DFT-PBEsol predicts that Zr substituting for Ba (4-fold site) in palmierite-type Ba3Nb2O8 (R-3m) (1 in 6) (remark: doubtful: the moment doesn't fit the electron count, so bands are partly filled on this k-mesh) has a total magnetic moment per cell of 1 Bohr magnetons and a largest single-site spin moment (m_max) of 0.230 Bohr magnetons. DFT-PBEsol gives Cl substituting for Te (site 3 of 3) in monoclinic ordered HgS0.2Se0.2Te0.6 (Cm) (1 in 9) (remark: doubtful: the moment doesn't fit the electron count, so bands are partly filled on this k-mesh) a total magnetic moment per cell of 0.507 Bohr magnetons and a largest single-site spin moment (m_max) of 0.041 Bohr magnetons. DFT-r2SCAN gives Zn substituting for Ta in M-type GdTaO4 (1 in 8) a total magnetic moment per cell of 59 Bohr magnetons and a largest single-site spin moment (m_max) of 6.933 Bohr magnetons. SCAN gives Ga substituting for C in monoclinic CSiO4 (P21) (1 in 4) a total magnetic moment per cell of 1 Bohr magnetons and a largest single-site spin moment (m_max) of 0.536 Bohr magnetons. DFT-PBEsol gives a neutral Mg vacancy defect in hexagonal CsMgBr3 (P63/mmc) (30-atom cell) (remark: doubtful: the moment doesn't fit the electron count, so bands are partly filled on this k-mesh) a total magnetic moment per cell of 1.756 Bohr magnetons and a largest single-site spin moment (m_max) of 0.170 Bohr magnetons. HISS predicts that a neutral O vacancy defect in cubic Sr2TiCrO6 (Fm-3m) (40-atom cell) has a total magnetic moment per cell of 10 Bohr magnetons and a largest single-site spin moment (m_max) of 2.454 Bohr magnetons. r2SCAN+D3(BJ) gives a neutral As vacancy in CsZn4P2As (P4/mmm) (32-atom cell) (remark: doubtful: the moment doesn't fit the electron count, so bands are partly filled on this k-mesh) a total magnetic moment per cell of 0.868 Bohr magnetons and a largest single-site spin moment (m_max) of 0.030 Bohr magnetons. SCAN+rVV10 gives a neutral Ba vacancy defect (3-fold site) in rhombohedral Ba4N2HBr (R-3m) (32-atom cell) a total magnetic moment per cell of 1.999 Bohr magnetons and a largest single-site spin moment (m_max) of 0.450 Bohr magnetons.